Computed values

[HSE06] EuRu2As2, (101) film, about 8 Å thick, with Si for the outermost As: calculated band gap = 0.00 eV
[r2SCAN] cubic VRuCoGa(110) in F-43m, 4.1 Å thick (remark: doubtful): calculated band gap = 0.00 eV
[BEEF-vdW] CdF2 in P42/mnm, (110) surface, 18.1 Å film: calculated band gap = 2.68 eV [measured: bulk CdF2 (Fm-3m): band gap 8.0 eV (approximate)]
[HISS] orthorhombic Mn₄GaAl(100) in Cmmm, 5.8 Å thick: calculated band gap = 0.00 eV
[HSE03] tetragonal Ti₂VFe in P4/mmm: calculated band gap = 0.00 eV
[HSE06] LaAgCu, (110)-oriented slab, ca. 8 Å thick, in the ordered crystal's own setting, outermost La sites occupied by Lu: calculated band gap = 0.00 eV
[r2SCAN+D3(BJ)] hexagonal V₂AlN(11-20) in P6₃/mmc, 7.1 Å thick: calculated band gap = 0.00 eV
[HSE06+D3(BJ)] TaWS2Se2 in Cm, sheet, 3 layers: calculated band gap = 0.00 eV